RuCu2Al3 (space group P-3m1) / rev-vdW-DF2 / density of states within about 0.2 eV of the Fermi energy 0.315 states/eV per atom
Sn7C (space group No. 6) / HSE12s / density of states within about 0.2 eV of the Fermi energy 0.138 states/eV per atom
ZrVS3Te (space group No. 156) / LDA / density of states within about 0.2 eV of the Fermi energy 0.612 states/eV per atom / spin polarisation in the vicinity of the Fermi level 21.14 % / largest atomic spin magnetic moment 0.972 Bohr magnetons
TaTiW8 (space group No. 2) / r2SCAN / density of states within about 0.2 eV of the Fermi energy 0.447 states/eV per atom
W2Co3Al (space group No. 65), -3.6% (001) biaxial strain, out-of-plane dimension fixed / r2SCAN+SOC / density of states within about 0.2 eV of the Fermi energy 0.692 states/eV per atom / elastic strain energy 67.02 meV atom⁻¹ / average in-plane stress (σxx + σyy)/2 (tensile > 0) -26.29 GPa
Na2MgTiTe4 (space group P2/m) / r2SCAN+SOC / density of states within about 0.2 eV of the Fermi energy 0.169 states/eV per atom
Y2Zn6In (space group P-3m1) / BLYP / density of states within about 0.2 eV of the Fermi energy 0.598 states/eV per atom
Nb4CN2 (space group No. 119) / r2SCAN+D3(BJ)-ATM+SOC / density of states within about 0.2 eV of the Fermi energy 0.449 states/eV per atom
TiZrTaSe6 (space group P3m1), -0.75% biaxial strain in the (0001) plane / HSE06 / density of states within about 0.2 eV of the Fermi energy 0.279 states/eV per atom
MgLaCuGa2 (space group No. 119) / HSE06 / density of states within about 0.2 eV of the Fermi energy 0.385 states/eV per atom
La2AgAuIn2Ga4 (space group C2), -1.6% biaxial strain in the (001) plane / HSEsol+SOC / density of states within about 0.2 eV of the Fermi energy 0.254 states/eV per atom
LaIrZn (space group No. 187), uniaxial strain ∥ [1-100]: +2.4%, transverse dimensions constant / r2SCAN+SOC / density of states within about 0.2 eV of the Fermi energy 0.491 states/eV per atom / mean Fermi velocity ⟨vF⟩ 3.930 10⁵ m/s / elastic strain energy 5.108 meV atom⁻¹ / uniaxial normal stress (compression negative) 2.943 GPa
PdFeOTe (space group P4/nmm) / PBEsol / density of states within about 0.2 eV of the Fermi energy 0.796 states/eV per atom / spin polarisation in the vicinity of the Fermi level -37.91 % / Hill shear modulus 35.11 GPa / E_VRH 95.55 GPa / single-crystal elastic constant C11 254.2 GPa / single-crystal elastic constant C12 164.1 GPa
TiVW (space group P3m1) / PBEsol / density of states within about 0.2 eV of the Fermi energy 1.238 states/eV per atom / mean Fermi velocity ⟨vF⟩ 2.879 10⁵ m/s / Hill shear modulus 65.22 GPa / E_VRH 176.7 GPa / single-crystal elastic constant C11 279.1 GPa / single-crystal elastic constant C12 182.5 GPa
WMoO4 (space group Cmmm) / r2SCAN-L / density of states within about 0.2 eV of the Fermi energy 0.319 states/eV per atom
GeGa2Te4 (space group No. 166) / rVV10 / density of states within about 0.2 eV of the Fermi energy 0.433 states/eV per atom / single-crystal elastic constant C11 55.84 GPa / single-crystal elastic constant C12 41.94 GPa / single-crystal elastic constant C13 24.42 GPa / single-crystal elastic constant C33 36.88 GPa / single-crystal elastic constant C44 -4.64 GPa
W2HfSi2C5 (space group No. 156) / HSE06 / density of states within about 0.2 eV of the Fermi energy 0.430 states/eV per atom
TaRuCoCu (space group No. 216) / r2SCAN / density of states within about 0.2 eV of the Fermi energy 1.265 states/eV per atom / mean Fermi velocity ⟨vF⟩ 2.187 10⁵ m/s / direction-averaged ωp 4.194 eV / direction-averaged ρλ 9.109 10⁻¹⁶ Ω m²
copper aluminum telluride (CuAlTe2) (space group No. 160) / TPSS / density of states within about 0.2 eV of the Fermi energy 0.077 states/eV per atom
L12 NbRu3 / r2SCAN+SOC / density of states within about 0.2 eV of the Fermi energy 1.052 states/eV per atom
TaNbNi2 (space group No. 123), same cell size and shape as TaNbRu2 / rSCAN / density of states within about 0.2 eV of the Fermi energy 1.337 states/eV per atom / mean Fermi velocity ⟨vF⟩ 2.540 10⁵ m/s
ScAgSn (space group No. 187) / HSE06 / density of states within about 0.2 eV of the Fermi energy 0.404 states/eV per atom / mean Fermi velocity ⟨vF⟩ 6.045 10⁵ m/s
hcp zirconium, shear strain of +4.5% between the [11-20] and [0001] directions / rev-vdW-DF2 / density of states within about 0.2 eV of the Fermi energy 1.101 states/eV per atom / mean Fermi velocity ⟨vF⟩ 2.987 10⁵ m/s / elastic strain energy 3.038 meV atom⁻¹ / shearing stress 0.966 GPa
KF2 (space group No. 139) / r2SCAN / density of states within about 0.2 eV of the Fermi energy 1.549 states/eV per atom / mean Fermi velocity ⟨vF⟩ 0.741 10⁵ m/s